First-principles data

compound & symmetry & system & method & remark & result \\
\hline
cubic gallium antimonide & F-43m & Lomer edge dislocation, Burgers vector 1/2⟨110⟩, line along ⟨110⟩, glide plane (001), core structure: 5/7 ring, dipole array with cores 22 Å apart & r²SCAN & the same calculation in HSE06 missed its lab check; the cell has little or no gap, so it may not be converged; the crystal between the cell's cores is strongly sheared; bands overlap or are partly filled & energy of the highest occupied state above the bulk valence band maximum, taken over both cores, for a bulk band gap of 0.42 eV 0.19 eV; lowest unoccupied state above the bulk valence band maximum, over both dislocation cores, for a bulk band gap of 0.42 eV 0.19 eV \\
cubic boron phosphide & F-43m & Lomer edge dislocation, Burgers vector 1/2⟨110⟩, line along ⟨110⟩, glide plane (001), core structure: 5/7 ring, dipole array with cores 15 Å apart & HSE06 on r²SCAN geometries & this method missed its lab check; the crystal between the cell's cores is strongly sheared & energy of the highest occupied state above the bulk valence band maximum, taken over both cores, for a bulk band gap of 1.96 eV 0.29 eV; lowest unoccupied state above the bulk valence band maximum, over both dislocation cores, for a bulk band gap of 1.96 eV 1.24 eV \\
cubic aluminum arsenide & F-43m & perfect 60° dislocation, Burgers vector 1/2⟨110⟩, line along ⟨110⟩, glide plane (111), core structure: glide set, with a 5/7 ring and a single period, dipole array with cores 20 Å apart & dielectric-dependent r²SCAN hybrid on r²SCAN geometries & the same calculation in HSE06 missed its lab check & energy of the highest occupied state above the bulk valence band maximum, taken over both cores, for a bulk band gap of 2.35 eV 0.44 eV; lowest unoccupied state above the bulk valence band maximum, over both dislocation cores, for a bulk band gap of 2.35 eV 1.89 eV \\
cubic germanium & Fd-3m & Frank partial of vacancy type, b = 1/3⟨111⟩, line direction ⟨110⟩, stacking fault on (111), lowest-energy core structure found, dislocation dipole array with core separation 16 Å & HSE06 on r²SCAN geometries & this method missed its lab check; the cell has little or no gap, so it may not be converged; an electronic state is unsure & topmost filled level measured from the top of the bulk valence band, at a bulk gap of 0.77 eV 0.02 eV; lowest unoccupied level relative to the bulk VBM (bulk band gap 0.77 eV) 0.12 eV \\
cubic zinc sulfide & F-43m & perfect screw dislocation, Burgers vector 1/2⟨110⟩, line along ⟨110⟩, core structure: shuffle set, in the middle of a six-membered ring, dipole array with cores 19 Å apart & dielectric-dependent r²SCAN hybrid on r²SCAN geometries & the same calculation in HSE06 missed its lab check & topmost filled level measured from the top of the bulk valence band, at a bulk gap of 3.95 eV 0.13 eV; lowest unoccupied level relative to the bulk VBM (bulk band gap 3.95 eV) 3.75 eV \\
cubic cadmium telluride & F-43m & 30° Shockley partial, slip vector 1/6⟨112⟩ on (111), dislocation line ∥ ⟨110⟩, minimum-energy core of those found, 22 Å between the two cores of the dipole & HSE06 on r²SCAN geometries & this method missed its lab check & energy of the highest occupied state above the bulk valence band maximum, taken over both cores, for a bulk band gap of 1.52 eV 0.38 eV; lowest unoccupied state above the bulk valence band maximum, over both dislocation cores, for a bulk band gap of 1.52 eV 1.46 eV \\
hexagonal silicon carbide & P63mc & Frank partial of vacancy type, 4H stacking, ⟨11-20⟩ line with b = 1/4[0001], fault lying in (0001), lowest-energy reconstruction found for the core, dipole array, core spacing 16 Å & r²SCAN & the same calculation in HSE06 missed its lab check & energy of the highest occupied state above the bulk valence band maximum, taken over both cores, for a bulk band gap of 2.61 eV 0.57 eV; lowest unoccupied state above the bulk valence band maximum, over both dislocation cores, for a bulk band gap of 2.61 eV 1.74 eV \\
BN & F-43m & 30° Shockley partial, Burgers vector 1/6⟨112⟩, line along ⟨110⟩, glide plane (111), lowest core structure found, dipole array with cores 12 Å apart & dielectric-dependent r²SCAN hybrid on r²SCAN geometries & the same calculation in HSE06 missed its lab check; the cell has little or no gap, so it may not be converged; an electronic state is unsure; bands overlap or are partly filled & energy of the highest occupied state above the bulk valence band maximum, taken over both cores, for a bulk band gap of 6.68 eV 2.24 eV; lowest unoccupied state above the bulk valence band maximum, over both dislocation cores, for a bulk band gap of 6.68 eV 2.57 eV \\
hexagonal gallium nitride & P63mc & perfect basal screw dislocation, Burgers vector 1/3⟨11-20⟩, line along ⟨11-20⟩, core structure: shuffle set, in the middle of a six-membered ring, dipole array with cores 16 Å apart & HSE06 on r²SCAN geometries & this method missed its lab check; may be wrong, to judge by measurements & topmost filled level measured from the top of the bulk valence band, at a bulk gap of 3.21 eV 0.16 eV; lowest unoccupied level relative to the bulk VBM (bulk band gap 3.21 eV) 2.98 eV \\
InAs & F-43m & perfect screw dislocation, Burgers vector 1/2⟨110⟩, line along ⟨110⟩, core structure: glide set, reconstructed with a double period, dipole array with cores 21 Å apart & HSE06 on r²SCAN geometries & this method missed its lab check & topmost filled level measured from the top of the bulk valence band, at a bulk gap of 0.36 eV 0.09 eV; lowest unoccupied level relative to the bulk VBM (bulk band gap 0.36 eV) 0.36 eV \\
hexagonal aluminum nitride & P63mc & basal 90° Shockley partial, Burgers vector b = 1/3⟨1-100⟩, dislocation line ∥ ⟨11-20⟩, glide plane (0001), most stable core found, periodic dipole array, core–core distance 14 Å & r²SCAN & the same calculation in HSE06 missed its lab check & energy of the highest occupied state above the bulk valence band maximum, taken over both cores, for a bulk band gap of 4.91 eV 1.32 eV; lowest unoccupied state above the bulk valence band maximum, over both dislocation cores, for a bulk band gap of 4.91 eV 2.45 eV \\
cubic boron arsenide & F-43m & Frank partial of vacancy type, Burgers vector 1/3⟨111⟩, line along ⟨110⟩, fault plane (111), core structure: 5/7 ring, with every atom fourfold, dipole array with cores 14 Å apart & dielectric-dependent r²SCAN hybrid on r²SCAN geometries & the same calculation in HSE06 missed its lab check; the cell has little or no gap, so it may not be converged; an electronic state is unsure & energy of the highest occupied state above the bulk valence band maximum, taken over both cores, for a bulk band gap of 1.9 eV 0.18 eV; lowest unoccupied state above the bulk valence band maximum, over both dislocation cores, for a bulk band gap of 1.9 eV 0.65 eV \\